Simulation summary

* AlH(N(CH3)3)/RuAl(100) (Al-terminated): RPBE//rev-vdW-DF2 (remark: the same calculation in rev-vdW-DF2 missed its lab check) formation energy w.r.t. Al(s) + CH4(g) + NH3(g) + H2(g) 3.53 eV
* transition state of the gas-phase abstraction Ni(EtCp)2 + H → Ni(cyclo[C(CH2CH2)CHCHCHCH])(EtCp) + H2, reaction path with spin multiplicity 2: ωB97X-D3(BJ) (remark: spin-contaminated) absolute value of the imaginary frequency 1328 cm^-1, net Hirshfeld charge on the first reactant moiety 0.03 e, total spin population on the atoms of the first reactant 1.36